r2SCAN meta-GGA gives tetragonal Ir2KB2H [I4mm] a ΔHf of -0.4 eV atom⁻¹. r2SCAN meta-GGA gives orthorhombic IrSi2 [Cmce] a ΔHf of -0.5 eV atom⁻¹. Measurements on CsAlH4 (phase not stated) find a formation enthalpy of -164.8 kJ/mol (single crystal). r2SCAN meta-GGA gives CsAlH4 [I41/amd] a ΔHf of -0.3 eV atom⁻¹. r2SCAN meta-GGA gives SrMo2N3 [P-6m2] a ΔHf of -0.6 eV atom⁻¹.